Computed values

According to PET-OMat-S+D3(BJ) (machine-learned potential), Ca3Se2Te (P-3m1, #164) (remark: without LO-TO splitting) has a highest Γ-point phonon frequency of 253 cm-1.
According to r2SCAN+D3(BJ), HfPt2S5Se (P3m1, #156) (remark: without LO-TO splitting) has a highest Γ-point phonon frequency of 342 cm-1.
At the PET-OMat-S (machine-learned potential) level, L12 MnNi3 (Pm-3m, #221) (remark: without LO-TO splitting) shows a highest Γ-point phonon frequency of 287 cm-1.
At the MACE-MPA-0 (machine-learned potential) level, Cr4HfNb (F-43m, #216) (ε_biax = +3% in the (110) plane) (remark: without LO-TO splitting) shows a highest Γ-point phonon frequency of 284 cm-1.
At the DFT-r2SCAN level, MgPb2SnTe4 (P2/m, #10) (remark: without LO-TO splitting) shows a highest Γ-point phonon frequency of 160 cm-1.
According to DFT-r2SCAN, CdNi2AuN (P4/mmm) (remark: without LO-TO splitting) has a highest Γ-point phonon frequency of 526 cm-1.
At the DFT-r2SCAN level, BrFOSn2 (Cmme, #67) (+1.8% [010]/[001] shear strain) (remark: without LO-TO splitting) shows a highest Γ-point phonon frequency of 427 cm-1.
At the DFT-r2SCAN level, epsilon-OTi (remark: without LO-TO splitting) shows a highest Γ-point phonon frequency of 590 cm-1.